reaction Ru(Me-amd)* + H* → Ru* + HMe-amd* on Ru(0001), HMe-amd: N,N'-dimethylacetamidine, Me-amd: N,N'-dimethylacetamidinate by harmonic transition-state theory on r2SCAN+rVV10//rev-vdW-DF2 (remark: the same calculation in rev-vdW-DF2 missed its lab check on barriers; the saddle is only one stage's, and another may be higher; DFT didn't follow the whole path) → log10 of the forward rate constant in s⁻¹ (200 °C, per site at unit coverages) -3.5, log10 of the forward rate constant in s⁻¹ (300 °C, per site at unit coverages) -0.6, log10 of the forward rate constant in s⁻¹ (400 °C, per site at unit coverages) 1.4, log10 of the backward rate constant in s⁻¹ (300 °C, per site at unit coverages) 2.6